Calculated properties

face-centered cubic Pd; rev-vdW-DF2; d_min(Pd-Pd): 2.769 angstrom